[HSE06 (relaxed in HSE06)] chlorine substituting for oxygen in amorphous indium gallium zinc oxide (In:Ga:Zn = 10:1:1), on a threefold-coordinated O site with In neighbors at 2.01, 2.12 and 2.14 Å in the pristine host (remark: a learned potential made the glass; not checked against measurements; one site in one model; includes a lasting rearrangement of the glass): energy of reaction of ½Cl2 with the oxygen vacancy of charge 0 to give a filled site of charge +1 (Fermi level at the bottom of the conduction band, negative if energetically favourable) = -1.68 eV, energy of reaction of ½Cl2 with the oxygen vacancy of charge +2 to give a filled site of charge +1 (Fermi level at the bottom of the conduction band, negative if energetically favourable) = -2.04 eV